compound, space group, system, theory, remark, result
ordered Mg0.75Zn0.25O, "Pmmm, No. 47", "uniaxial [010] strain of -3%, laterally clamped", r2SCAN meta-GGA, -, nearest-neighbor distance averaged over all atoms 2.044 Å; minimum first-shell coordination distance d_min of Mg 2.044 Å; longest Mg–neighbour distance in the first coordination sphere 2.113 Å
ZrV2Mo3, "Cmmm, No. 65", at the lattice parameters of TiV2Mo3, DFT (PBEsol), -, nearest-neighbor distance averaged over all atoms 2.571 Å; Zr-site bond length averaged over the 8 nearest neighbours 2.697 Å
VS2, R-3m, "+1.6% biaxial strain in the (0001) plane, other dimensions held", r²SCAN+D3(BJ), -, nearest-neighbor distance averaged over all atoms 2.349 Å; minimum first-shell coordination distance d_min of V 2.349 Å; longest V–neighbour distance in the first coordination sphere 2.349 Å
LaAgMgAl4, "P4/mmm, No. 123", at the lattice parameters of LaAgMgIn4, r2SCAN meta-GGA, -, nearest-neighbor distance averaged over all atoms 2.981 Å; Al-site bond length averaged over the 11 nearest neighbours 3.248 Å
Mg2Pd, "I4/mmm, No. 139", at the lattice parameters of Ti2Pd, r2SCAN meta-GGA, -, nearest-neighbor distance averaged over all atoms 2.650 Å; Mg-site bond length averaged over the 14 nearest neighbours 2.951 Å
TaNbTiN3, "Amm2, No. 38", at the lattice parameters of TaNbVN3, DFT (PBEsol), -, nearest-neighbor distance averaged over all atoms 2.155 Å; Ti-site bond length averaged over the 6 nearest neighbours 2.150 Å
strontium monotelluride (SrTe), "P63/mmc, No. 194", "uniaxial [11-20] strain of +2.4%, laterally clamped", r2SCAN meta-GGA, -, nearest-neighbor distance averaged over all atoms 3.387 Å; minimum first-shell coordination distance d_min of Te 3.387 Å; longest Te–neighbour distance in the first coordination sphere 3.403 Å
PbCd2Se3, "Imm2, No. 44", at the lattice parameters of PbCd2S3, r2SCAN meta-GGA, -, nearest-neighbor distance averaged over all atoms 2.597 Å; d_avg (Se site to first-shell neighbours) 2.609 Å
AlGa3N3As, "Cm, No. 8", at the lattice parameters of AlGa3N3P, r2SCAN meta-GGA, -, nearest-neighbor distance averaged over all atoms 1.992 Å; As-site bond length averaged over the 4 nearest neighbours 2.258 Å
scheelite-type BaWO4, I41/a, +2.4% shear strain between [110] and [001], HSE06 hybrid DFT, -, nearest-neighbor distance averaged over all atoms 1.935 Å; minimum first-shell coordination distance d_min of W 1.775 Å; longest W–neighbour distance in the first coordination sphere 1.777 Å
β-elemental tin, "I41/amd, No. 141", "(100)-plane biaxial strain: +1.6%, cell clamped out of plane", r2SCAN meta-GGA, -, nearest-neighbor distance averaged over all atoms 3.066 Å; minimum first-shell coordination distance d_min of Sn 3.066 Å; longest Sn–neighbour distance in the first coordination sphere 3.256 Å
Rb2HgSe, "Fm-3m, No. 225", at the lattice parameters of Cs2HgSe, HSE06 hybrid DFT, -, nearest-neighbor distance averaged over all atoms 3.773 Å; Rb-site bond length averaged over the 8 nearest neighbours 3.773 Å
ScSeF, "C2/m, No. 12", at the lattice parameters of InSeF, r²SCAN+D3(BJ), -, nearest-neighbor distance averaged over all atoms 2.240 Å
SrGaAlS4, "P4/nbm, No. 125", at the lattice parameters of SrGaAlSe4, r2SCAN meta-GGA, -, nearest-neighbor distance averaged over all atoms 2.433 Å; S-site bond length averaged over the 2 nearest neighbours 2.310 Å
Fe2Mn3Ni, "C2/m, No. 12", at the lattice parameters of Fe2Pd3Ni, DFT (PBEsol), -, nearest-neighbor distance averaged over all atoms 2.572 Å; Mn-site bond length averaged over the 12 nearest neighbours 2.643 Å
cubic trilithium antimonide, -, sheared by +3.6% between the [110] and [001] axes, HSE06 hybrid DFT, -, nearest-neighbor distance averaged over all atoms 2.771 Å; minimum first-shell coordination distance d_min of Sb 2.769 Å; longest Sb–neighbour distance in the first coordination sphere 2.875 Å
Al4GeO8, "C2/m, No. 12", "uniaxial [100] strain of +2%, laterally clamped", r2SCAN meta-GGA, -, nearest-neighbor distance averaged over all atoms 1.800 Å; minimum first-shell coordination distance d_min of Al 1.751 Å; longest Al–neighbour distance in the first coordination sphere 2.038 Å
LaTiPt2Al, I-4m2, on the lattice of SrTiPt2Al, r2SCAN meta-GGA, -, nearest-neighbor distance averaged over all atoms 2.721 Å; La-site bond length averaged over the 16 nearest neighbours 3.411 Å
SrIrF6, "R-3, No. 148", -, DFT (PBEsol), -, nearest-neighbor distance averaged over all atoms 1.996 Å
AlSCl, "P3m1, No. 156", "uniaxial [1-100] strain of +1.5%, laterally clamped", HSE06+D3, -, nearest-neighbor distance averaged over all atoms 2.152 Å
CuGaSn, "F-43m, No. 216", at the lattice parameters of NiGaSn, r2SCAN meta-GGA, -, nearest-neighbor distance averaged over all atoms 2.560 Å; Cu-site bond length averaged over the 8 nearest neighbours 2.560 Å
RbKHgP, "P63mc, No. 186", at the lattice parameters of RbKNaP, DFT (PBEsol), -, nearest-neighbor distance averaged over all atoms 3.223 Å; Hg-site bond length averaged over the 3 nearest neighbours 3.020 Å
HfZrSn2Se8, "I-4m2, No. 119", at the lattice parameters of HfZrSn2S8, r2SCAN meta-GGA, -, nearest-neighbor distance averaged over all atoms 2.438 Å; Se-site bond length averaged over the 4 nearest neighbours 2.608 Å
Y2Ag3, "I4/mmm, No. 139", at the lattice parameters of Sc2Ag3, r2SCAN meta-GGA, -, nearest-neighbor distance averaged over all atoms 2.894 Å; Y-site bond length averaged over the 14 nearest neighbours 3.136 Å
HfSnS3Te, "P3m1, No. 156", at the lattice parameters of TiSnS3Te, r²SCAN+D3(BJ), -, nearest-neighbor distance averaged over all atoms 2.599 Å; Hf-site bond length averaged over the 6 nearest neighbours 2.537 Å
ScMo5, C2/m, "+1.5% biaxial strain in the (001) plane, other dimensions held", r2SCAN meta-GGA, -, nearest-neighbor distance averaged over all atoms 2.728 Å; minimum first-shell coordination distance d_min of Mo 2.638 Å; longest Mo–neighbour distance in the first coordination sphere 3.399 Å
YAlO3, R3c, on the lattice of BiAlO3, r2SCAN meta-GGA, -, nearest-neighbor distance averaged over all atoms 1.997 Å; Y-site bond length averaged over the 6 nearest neighbours 2.368 Å
Ba3SrGe2S8, Pm, on the lattice of Ba3SrGe2Se8, r2SCAN meta-GGA, -, nearest-neighbor distance averaged over all atoms 2.499 Å; d_avg (S site to first-shell neighbours) 2.228 Å
GeSi3, Cmcm, "-2.25% biaxial strain in the (001) plane, other dimensions held", r2SCAN meta-GGA, -, nearest-neighbor distance averaged over all atoms 2.321 Å; minimum first-shell coordination distance d_min of Si 2.309 Å; longest Si–neighbour distance in the first coordination sphere 2.365 Å
ditantalum pentoxide (Ta2O5), "C2/m, No. 12", -, DFT (PBEsol), doubtful, nearest-neighbor distance averaged over all atoms 1.878 Å; length of lattice vector a 8.556 Å; c lattice constant 5.792 Å; β (conventional cell) 131.2 °
Ti2AlN, "P63/mmc, No. 194", sheared by +2.25% between the [0001] and [11-20] axes, r2SCAN meta-GGA, -, nearest-neighbor distance averaged over all atoms 2.247 Å; minimum first-shell coordination distance d_min of N 2.065 Å; longest N–neighbour distance in the first coordination sphere 2.088 Å
Sc4PSe3, "Pm-3m, No. 221", "(111)-plane biaxial strain: +2%, cell clamped out of plane", r2SCAN meta-GGA, -, nearest-neighbor distance averaged over all atoms 2.746 Å; minimum first-shell coordination distance d_min of Se 2.746 Å; longest Se–neighbour distance in the first coordination sphere 2.746 Å